DFT results

DFT (r2SCAN) predicts that Ag2Zn (I4/mmm) has an average Ag Bader charge of -0.16 e and an average Zn Bader charge of 0.33 e.

DFT (r2SCAN) predicts that orthorhombic Hf₄Ru₃Pd (Pmmm) has an average Hf Bader charge of 1.56 e, an average Ru Bader charge of -1.61 e and an average Pd Bader charge of -1.42 e.

DFT (r2SCAN) predicts that rhombohedral Co₃InSnS₂ (R3̄m) has an average Co Bader charge of 0.05 e, an average In Bader charge of 0.68 e, an average Sn Bader charge of 0.67 e and an average S Bader charge of -0.76 e.

r²SCAN+rVV10 predicts that BiHgCl3 (P-1) has an average Bi Bader charge of 1.54 e, an average Hg Bader charge of 0.28 e and an average Cl Bader charge of -0.61 e.